Simulation summary

transition-state theory with Eckart tunneling on PBE0-D3(BJ)//ωB97X-D3(BJ) gives the gas-phase abstraction Ir(acac)(CO)2 + CH3 → Ir(CH3C(O)CHC(CH2)O)(CO)2 + CH4 (acac: acetylacetonate) (remark: not checked against measurements) a log10 rate constant (cm3 molecule-1 s-1, 100 °C, high-P limit) of -15.6, a log10 rate constant (cm3 molecule-1 s-1, 200 °C, high-P limit) of -15.1, a log10 rate constant (cm3 molecule-1 s-1, 300 °C, high-P limit) of -14.7 and a log10 rate constant (cm3 molecule-1 s-1, 400 °C, high-P limit) of -14.4. transition-state theory with Eckart tunneling on CCSD(T)//ωB97X-D3(BJ) predicts that the gas-phase reaction HCl + SiH(NH2)3 → H2 + SiCl(NH2)3 (second reactant: a molecular model of a hydride on nitride; surface modeled: silicon nitride) (remark: not checked against measurements) has a log10 rate constant (cm3 molecule-1 s-1, 100 °C, high-P limit) of -27.9, a log10 rate constant (cm3 molecule-1 s-1, 200 °C, high-P limit) of -24.8, a log10 rate constant (cm3 molecule-1 s-1, 300 °C, high-P limit) of -22.8 and a log10 rate constant (cm3 molecule-1 s-1, 400 °C, high-P limit) of -21.4. transition-state theory with Eckart tunneling on ωB97M-V//ωB97X-D3(BJ) predicts that the gas-phase reaction Hf(CH3O)(MeCp)2(CH3) + SiH3OH → Hf(OSiH3)(CH3O)(MeCp)2 + CH4 (second reactant: a molecular model of a lone silanol, in its smallest model; surface modeled: silica) (remark: not checked against measurements) has a log10 rate constant (cm3 molecule-1 s-1, 100 °C, high-P limit) of -20.5, a log10 rate constant (cm3 molecule-1 s-1, 200 °C, high-P limit) of -19.7, a log10 rate constant (cm3 molecule-1 s-1, 300 °C, high-P limit) of -19.2 and a log10 rate constant (cm3 molecule-1 s-1, 400 °C, high-P limit) of -18.7. transition-state theory with Eckart tunneling on PW6B95-D3(BJ)//ωB97X-D3(BJ) gives the ligand-exchange reaction CpNi(allyl) + Si$_{2}$H$_{6}$ → CpNiH + CH$_{2}$CHCH$_{2}$SiH$_{2}$SiH$_{3}$ in the gas phase (remark: not checked against measurements; part of the path wasn't followed, so the barrier may be higher; needs a change of spin, so may be far slower) a log10 of the high-pressure rate constant k$_{∞}$ (cm³ molecule⁻¹ s⁻¹) on the singlet potential energy surface at T = 100 °C of -28.0, a log10 of the high-pressure rate constant k$_{∞}$ (cm³ molecule⁻¹ s⁻¹) on the singlet potential energy surface at T = 200 °C of -25.1, a log10 of the high-pressure rate constant k$_{∞}$ (cm³ molecule⁻¹ s⁻¹) on the singlet potential energy surface at T = 300 °C of -23.2 and a log10 of the high-pressure rate constant k$_{∞}$ (cm³ molecule⁻¹ s⁻¹) on the singlet potential energy surface at T = 400 °C of -21.8.